Computed values

Compound	Space group	Functional	Result
MnZnSe2	P3m1	AM05	net magnetization 1.2 μB per atom
orthorhombic gallium vanadate	Cmmm, orthorhombic	vdW-DF-C09	electron effective mass m* 0.71 m0